Simulation summary

| Compound | Space group | System | Method | Remark | Result |
|---|---|---|---|---|---|
| cubic Cu (copper) | Fm-3m | H-N interstitial pair, 108-site supercell, 4.38 Å apart, sharing no host neighbours, H beside 6 Cu, N beside 6 Cu | r²SCAN | - | relaxation volume change ΔV_rel on pairing -0.2 Å3; largest shift in position of any host atom 0.13 Å; net Bader charge of hydrogen -0.28 e; nearest H–Cu separation 1.82 Å; net Bader charge of nitrogen -1.20 e; nearest N–Cu separation 1.91 Å |
| hydroxylated m-HfO2(-111) slab with 2.3 singly coordinated and 2.3 bridge-bonded OH groups per nm² of surface | - | surface Hf atom (bonded to 6 O, and to O of the adsorbate; 1.8 Å below the adsorbate-free surface's top heavy atom) beside intact adsorbed EtCOOH, coverage 0.76 per nm² | r2SCAN+rVV10 | at best metastable, as a reacted form is lower | d_min(Hf–O) 2.08 Å; max. Hf-O bond distance 2.25 Å; bond length between surface Hf and adsorbate O 2.19 Å |
| amorphous In-Ga-Zn oxide (In:Ga:Zn = 1:2:1) | - | Zn atom (bonded to 4 O; 3.23 Å from the defect) at an O vacancy holding one H (charge +1; as H on metal; the missing O was bonded to 3 Ga; nearest metals Ga at 1.7 Å, Ga at 2.7 Å, Zn at 3.2 Å, Ga at 3.3 Å and Zn at 3.5 Å) | r²SCAN | not checked against measurements; a learned potential made the glass; without the cell's charged background, about 0.2 eV higher per unit of positive charge; with the core hole its sign may differ | Zn 1s binding energy shift in the initial-state approximation, relative to the Zn mean in the pristine film -0.18 eV; initial-state zinc 1s core-electron binding energy minus that of the same atom without the defect -0.26 eV |
| 2H-molybdenum diselenide | P6_3/mmc | aluminum interstitial defect (Al_{i}) | r2SCAN+rVV10 with HSE06 band edges | a lower state may be missing; such peaks were too low in GaN | PL band maximum ħω_max for radiative capture of a CBM electron in charge state +2 0.97 eV |
| gaseous Co(CO)2(NO) | - | name: dicarbonyl(nitrosyl)cobalt | ωB97M-V//ωB97X-D3(BJ) | spin-contaminated; not a one-electron transition, so may not be a spectrum's first strong band | positive-ion energy change on relaxing from the neutral's geometry -0.57 eV |
| CrCp2 adsorbed on hydroxylated α-Al2O3(0001), with 15.3 bridging OH per nm² | - | coverage 0.73 per nm², intact | r2SCAN+rVV10 | - | adsorption-induced deformation energy of the surface 0.02 eV; deformation energy of the adsorbate 0.01 eV; interaction energy of the deformed adsorbate and surface -0.82 eV; nonlocal dispersion component of E_ads -0.43 eV |
| Ru(CO)4/Ru(0001) adsorption system | - | - | rev-vdW-DF2 | some starts fell apart, so it may be short-lived | shortest bond from adsorbate Ru to surface Ru 2.66 Å; shortest C-Ru distance (adsorbate C, surface Ru) 2.03 Å; shortest O-Ru distance (adsorbate O, surface Ru) 2.21 Å; longest Ru-C bond length in the adsorbate 1.96 Å; longest C-O bond length in the adsorbate 1.25 Å; ruthenium–oxygen bond length in the adsorbate 2.23 Å |
| α-gallium nitride | - | lithium atom occupying a gallium lattice site complexed with a missing nitrogen atom (Li_{Ga}–v_{N}), net spin 1 μB at charge 0 and 0 μB at charge -1, in a metastable form at charge -1 | r²SCAN | one charge is never the lowest (negative U); from an extrapolated curve; such barriers missed their lab check, and real ones can be far lower | Marcus barrier for electron capture in charge state 0 0.22 eV; ΔEb for hole capture, q = -1 (classical, from potential energy curves along the configuration coordinate) 0.00 eV; Marcus hole-capture barrier, q = -1 0.01 eV |
| Ta3N5 | Cmcm | interstitial C | r²SCAN | - | dNN(C–N) at q = +4 1.35 Å; dNN(C–N) at q = +2 1.35 Å |
| aqueous conversion of [Fe(C2H3N3)(H2O)5]²⁺ (octahedral, quintet, ligand bound by 1 ring N, protonated at ring N) to [Fe(C2H3N3)(H2O)4]²⁺ (trigonal bipyramidal, quintet, ligand bound by 1 ring N, protonated at ring N) | - | balanced by liquid water; ligand, in any protonation state: 1,2,4-triazole | PBE0-D3(BJ)/SMD//B3LYP-D4 with no outer waters | not checked against measurements | standard Gibbs energy change at 25 °C 19.2 kJ/mol |
| gaseous Mo(CO)(PH3) | - | name: carbonyl(phosphine)molybdenum | ωB97M-V without VV10//ωB97X-D3(BJ) | a ground state's spin is unsure | electric dipole moment 4.93 D |
| Sc in place of Hf at the 180° domain wall on (010) in polar orthorhombic (Pca21) Hf0.5Zr0.5O2 | - | with the tetragonal pattern kept and the polar layers in register, cations ordered in planes that alternate along c, charge -1, defect at (0, 0, 0) of the non-polar parent's cell, one defect per 53 Å² of wall | r2SCAN+rVV10 | not checked against measurements; uncorrected for its images' field, which can attract the wall | trapping energy of the defect at the domain wall, positive if attractive 0.000 eV; magnitude of the energy change of the defect from one domain to the other 0.000 eV |